Task: estimate the TASK on r²SCAN geometries result for GaAlAs$_2$ (space group P-4m2) in which Se replaces 3.12% of the As atoms (6.8×10²⁰ cm⁻³) (ordered alloy, neutral dopants in a periodic supercell, undoped r2SCAN lattice parameters, without SOC) (remark: not checked against measurements).
Answer: Γ-valley energy relative to the conduction band minimum in the undoped host 0.160 eV, Γ-valley energy relative to the conduction band edge (doped minus undoped) -0.002 eV, energy of the electron valley a fraction 0.94 from Γ toward M, referenced to the CBM, undoped host 0.352 eV and change on doping in the energy of the conduction valley at 0.94 of the way from Γ to M relative to the band edge 0.020 eV